| Formula | Symmetry | Case | Theory | Remark | Result |
|---|---|---|---|---|---|
| C10H14N8O4S2 | P2_1/c, #14 | N monovacancy (V_N), 4e (0.04, 0.16, 0.6) | r2SCAN+rVV10 with HSE06 band edges | further charges may be stable | no. of unpaired electrons for defect charge +1 0.00; no. of unpaired electrons for defect charge 0 1; no. of unpaired electrons for defect charge -1 0.00 |
| CsAgO(101) surface | I4/mmm, #139 | terminated by a half-occupied layer of Cs over O, from the bulk band edges | HSE06 hybrid DFT | - | IP 3.40 eV |
| spinel Sn3N4 | - | antisite N on the Sn sublattice (N_Sn), lattice site 8a (0.12 0.12 0.12), host decomposition products as atomic reservoirs | r2SCAN with HSE06 band edges | further charges may be stable | formation energy ΔEf with the Fermi level at the center of the bandgap 5.09 eV |
| PdGeSeS2 | C2/m, #12 | F on the Se site (F_Se), defect formation energy minimized over growth conditions | r2SCAN+rVV10 with HSE06 band edges | - | formation energy ΔEf with the Fermi level at the center of the bandgap 1.78 eV |
| PdSeO4 | C2/c, #15 | O monovacancy (V_O), 8f site, fractional coordinates 0.18, 0.08, 0.78 | HSE06 hybrid DFT | further charges may be stable | E(0/-) - E_VBM 2.25 eV; E_CBM - E(0/-) 1.06 eV |
| Rb2CuTaSe4 | Fddd, #70 | Ta monovacancy (V_Ta) | r2SCAN+rVV10 with HSE06 band edges | further charges may be stable | E(2-/3-) - E_VBM 2.82 eV; E_CBM - E(2-/3-) 0.09 eV |
| MgCdSe2 | P3m1, #156 | interstitial H atom (H_i), defect formation energy minimized over growth conditions | r2SCAN+rVV10 with HSE06 band edges | - | formation energy ΔEf with the Fermi level at the center of the bandgap 1.59 eV |
| La3CuO2S3 | Pnma, #62 | antisite Cu on the La sublattice (Cu_La), crystallographic site 4c, frac. coords. [0.37, 0.25, 0.1] | r2SCAN with HSE06 band edges | further charges may be stable | no. of unpaired electrons for defect charge -1 1; no. of unpaired electrons for defect charge -2 0.00 |
| AgScP2Se6 | P-31c, #163 | As on the Se site (As_Se) | r2SCAN+rVV10 with HSE06 band edges | further charges may be stable | no. of unpaired electrons for defect charge 0 1; no. of unpaired electrons for defect charge -1 0.00 |
| Cd0.25Mn0.75Se | P6_3mc, #186 | chemically disordered alloy | r2SCAN+rVV10 | - | volume 25.6 Å3/atom |
| 2H-MoS2 | P63/mmc | interstitial Mo, in the growth that favours it most | r2SCAN+rVV10 with HSE06 band edges | further charges may be stable | E_form at the VBM (q = +3) 2.09 eV; E_form at the VBM (q = +2) 2.37 eV; E_form at the VBM (q = +1) 3.02 eV; E_form at the VBM (q = 0) 4.19 eV; E_form at the VBM (q = -1) 5.23 eV; E_form at the VBM (q = -2) 6.63 eV |
| ferroelectric orthorhombic HfO2 | - | vacancy-vacancy pair (V_O–V_Hf) | HSE06 hybrid DFT | the host may rearrange around v_Hf–v_O(+1) | magnetic moment (q = +1) 1 μ_B |
| HfTa2Te6 | C2/m, #12 | - | r2SCAN+rVV10 | - | E_exf 23.0 meV/Å^2; energy of exfoliation 95 meV per atom; exfoliation energy E_exf referenced to a more stable stacking sequence 23.9 meV/Å^2; single-layer electronic density of states at the Fermi energy 0.48 per eV per atom; monolayer work function 4.73 eV |
| La4Pt2Bi(001) surface | Cmcm, #63 | terminated by La over Pt | r2SCAN meta-GGA | - | vacuum work function 2.60 eV |
| ZnBeSe2(001) surface | P-4m2, #115 | terminated by a half-occupied layer of Zn over Se | r2SCAN meta-GGA | - | empty surface state depth below EC 0.22 eV; isotropic surface stress f (tensile positive) -0.5 N/m |
| NdCuS2 | P21/c | Cu vacancy, in the growth that favours it most | r2SCAN with HSE06 band edges | - | formation energy ΔEf with the Fermi level at the center of the bandgap -0.22 eV |